Calculated properties

Compound  Symmetry  System  Theory  Result
In<sub>2</sub>Mg<sub>2</sub>Ag<sub>2</sub>TeSe<sub>5</sub>  P1, #1  -  PET-OMat-S (machine-learned potential)  formation energy -0.6 eV/atom
Al<sub>3</sub>Ir<sub>4</sub>Hf  P4/mmm, #123  -  DFT (PBEsol)  lowest optical phonon at the zone centre (negative if imaginary) 87.88 cm⁻¹; resistivity from phonons at 300 K (in the basal plane) 14.07 μΩ cm; resistivity from phonons at 300 K (along c) 5.047 μΩ cm; electron-phonon coupling constant λ 0.277; electrons' mean free path at 300 K 22.33 nm
RaSrSeTe  R3m  -  DFT (PBEsol)  volume 37 Å³/atom
D022 VNi3  I4/mmm  +2.25% shear strain between [100] and [001]  r2SCAN meta-GGA  mean distance to the nearest neighbour 2.466 Å; shortest distance from Ni to its first shell of neighbours 2.465 Å; longest distance from Ni to its first shell of neighbours 2.523 Å
HgMgS<sub>2</sub>  R-3m, #166  -  DFT (PBEsol)  lowest optical phonon at the zone centre (negative if imaginary) 83.39 cm⁻¹
C11b AlCr<sub>2</sub>  I4/mmm, #139  -  HSE12  theoretical band gap 0.0 eV
InTi<sub>2</sub>Hf<sub>3</sub>  Cmmm, #65  -  HSE06 hybrid DFT  density of states within about 0.2 eV of the Fermi level 0.765 states/eV per atom
IrCdF<sub>6</sub>  R-3, #148  -  DFT (PBEsol)  density of states within about 0.2 eV of the Fermi level 0.859 states/eV per atom; spin polarisation near the Fermi level -97.72 %; shear modulus (Hill average) 13.54 GPa; Young's modulus (Hill average) 34.27 GPa; elastic constant C11 35.45 GPa; elastic constant C12 8.69 GPa